r²SCAN+D3(BJ) predicts that a freestanding sheet of C3NH5Br in P-1, triclinic (layer count 2) (remark: doubtful) has a mean electron mass of 2.79 m_e.
TM gives a neutral Ca vacancy in CaOBr in C2/m (24-atom cell) a theoretical widest gap near the Fermi level of 2.767 eV and a theoretical gap between filled and empty levels of 0.042 eV.
AM05 gives a neutral Mn antisite on the Co site (Mn_{Co}) in Al3Co2Mn in P4/mmm, tetragonal (supercell size: 24 atoms, reference: pure elements) (remark: doubtful: it includes the strain energy of another functional's geometry) a defect formation energy of 1.01 eV.
r²SCAN gives Pb substituting for Ga in V2GaC in P63/mmc (1 in 8) a density of states within about 0.4 eV of the Fermi level of 0.597 states/eV per atom.
GGA-PBEsol gives In4GeSb2Se in Fmm2, orthorhombic a theoretical band gap of 0.00 eV.
LDA predicts that an Au substitutional on Ni (Au_{Ni}) in CuNiBa6 in P-31c, trigonal (site fraction 1/4) has a density of states within about 0.4 eV of the Fermi level of 1.006 states/eV per atom.
r²SCAN gives Ag2Y2TeS3 in Cm, monoclinic a volume of 23.7 Å³/atom.
HISS gives a (001) film of Sr3AgIn (about 11 Å thick ({110} on the underlying tetragonal axes), with Tl for the outermost In) a theoretical band gap of 0.00 eV.